HfF₂(a) → HfF(a) + F(a) on HfN(100)-Hf/N was studied in rev-vdW-DF2, where its Hf-F bond length in the transition state (breaking bond) equals 3.51 Å, its magnitude of the imaginary vibrational wavenumber at the saddle point, slab kept rigid equals 82 1/cm, its q_Bader(ads) at the TS equals -0.78 e and its change in forward activation energy on including zero-point energy equals -0.02 eV.